According to DFT (PBE), orthorhombic PtPdSi2 (space group Pmc21) has an average DOS within approximately ±0.4 eV of the Fermi level of 0.261 states/eV per atom.

According to HSE06@PBE, a two-dimensional structure of PbCl2 (bilayer, parallel stacking, Cl over Cl) has a theoretical direct band gap of 4.414 eV.

At the DFT (PBEsol) level, tetragonal Sc2AlInN4 (space group I-4m2) ((1,1) superlattice) shows an atomic volume of 11 Å^3/atom.

According to vdW-DF-cx, rhombohedral PdBrCl (space group R-3m) ((2,2) superlattice) has an atomic volume of 22 Å^3/atom.